Q: What does LDA give for BaMg in Pmma?
A: The near-Fermi-level density of states (DOS, window half-width ≈ 0.4 eV) is 0.994 states/eV per atom.

Task: estimate the vdW-DF-cx result for the Nb-Al compound NbAl2 in P6/mmm, no. 191.
Answer: near-Fermi-level density of states (DOS, window half-width ≈ 0.4 eV) 0.644 states/eV per atom